Computed values

Q: What does PBEsol give for ZnIn4As4Se in R3m (remark: without LO-TO splitting)?
A: The highest phonon wavenumber at q = 0 (without LO–TO splitting) is 243 1/cm.

Task: estimate the HSE06 result for RuNi2Al3 in P4/mmm.
Answer: electronic density of states near the Fermi level (within about 0.2 eV) 0.219 states/eV per atom

Task: estimate the MACE-MPA-0 (machine-learned potential) result for InGa6P4Sb3 in Cm (in the InGa6As4Sb3 lattice).
Answer: min. optical phonon freq. at Γ (imag. as negative) 46.70 1/cm

Q: What does PET-OMat-S (machine-learned potential) give for Nb2PtPd in I4/mmm?
A: The V/N is 16.5 Å³ per atom.